DFT-r2SCAN run on V_O + 2 F near the a-SiO2/a-InGaZnO4 interface, 6.3 Å into the amorphous InGaZnO4 from interface 2 (remark: one site in one model; an unsure charge correction; a lower structure may be missing; its depth differs with its charge; not checked against measurements) finished: binding energy (positive if bound) relative to 2 separate atoms of interstitial F 5.1 Å into the amorphous InGaZnO4, Fermi level at the VBM of amorphous InGaZnO4 = 1.92 eV, energy gained by binding 2 separate interstitial F atoms from 5.1 Å into a-InGaZnO4 (positive if bound), E_F at the middle of the a-InGaZnO4 band gap = 1.92 eV, energy gained by binding 2 separate interstitial F atoms from 5.1 Å into a-InGaZnO4 (positive if bound), E_F at the bottom of the a-InGaZnO4 conduction band = 1.92 eV